Crystal & Space group & Functional & Energy relative to the P-1 order with 36% unlike pairs [meV/atom] \\
\hline
Ru$_{2}$P$_{2}$SeS & P2$_{1}$ & GGA-PBEsol & 3.589 \\